First-principles data

1. Mo5B6 (Cmmm), +2% biaxial strain parallel to (010): DFT-PBEsol lattice parameter a 3.127 Å, unit-cell parameter b 21.96 Å, unit cell dimension c 3.195 Å, mass per unit volume 8.244 g/cm3, average nearest-neighbor distance ⟨d_NN⟩ 2.054 Å, shortest Mo–neighbor distance in the first coordination shell 2.284 Å
2. GeSi2O6 (C2), +3% biaxial strain parallel to (001): DFT-PBEsol lattice parameter a 8.930 Å, unit-cell parameter b 5.074 Å, unit cell dimension c 5.456 Å, mass per unit volume 3.020 g/cm3, average nearest-neighbor distance ⟨d_NN⟩ 1.640 Å, shortest O–neighbor distance in the first coordination shell 1.623 Å
3. GeSiCSn (Pmn21), +1.5% uniaxial strain along [100]: DFT-PBEsol lattice parameter a 3.146 Å, unit-cell parameter b 8.596 Å, unit cell dimension c 5.002 Å, mass per unit volume 5.681 g/cm3, average nearest-neighbor distance ⟨d_NN⟩ 2.140 Å, shortest Si–neighbor distance in the first coordination shell 1.862 Å
4. ordered Sc0.75In0.25N (C2/m), ordered C2/m structure with 42% unlike-atom pairs: DFT-PBEsol lattice parameter a 10.55 Å, unit-cell parameter b 3.202 Å, unit cell dimension c 5.525 Å, mass per unit volume 5.518 g/cm3, average nearest-neighbor distance ⟨d_NN⟩ 2.217 Å
5. GaBP2 (P3m1), under uniaxial strain of -2% in the [0001] direction: DFT-PBE lattice parameter a 3.535 Å, unit cell dimension c 5.839 Å, mass per unit volume 3.744 g/cm3, average nearest-neighbor distance ⟨d_NN⟩ 2.077 Å, shortest P–neighbor distance in the first coordination shell 1.962 Å, longest P bond length in the first coordination shell 2.321 Å
6. ordered Sn0.4375Ge0.125Si0.4375 (P3m1): DFT (r2SCAN) lattice parameter a 4.192 Å, unit cell dimension c 27.84 Å, mass per unit volume 4.596 g/cm3, average nearest-neighbor distance ⟨d_NN⟩ 2.529 Å
7. cubic SrTiO3, under uniaxial strain of +1.6% in the [111] direction: DFT-PBEsol lattice parameter a 3.904 Å, mass per unit volume 5.122 g/cm3, average nearest-neighbor distance ⟨d_NN⟩ 2.110 Å, shortest O–neighbor distance in the first coordination shell 1.952 Å, longest O bond length in the first coordination shell 1.952 Å, mean lateral strain ε_lat -0.383 % [lab value: unstrained SrTiO3 (cubic perovskite, Pm-3m): a = 3.91 Å; unstrained SrTiO3 (tausonite, cubic perovskite, Pm-3m): density 5.12 g/cm³]
8. ordered Sn0.5Ge0.5 (P3m1), under uniaxial strain of -1.2% in the [0001] direction: DFT-PBEsol lattice parameter a 4.321 Å, unit cell dimension c 14.05 Å, mass per unit volume 5.595 g/cm3, average nearest-neighbor distance ⟨d_NN⟩ 2.600 Å, shortest Ge–neighbor distance in the first coordination shell 2.484 Å, longest Ge bond length in the first coordination shell 2.641 Å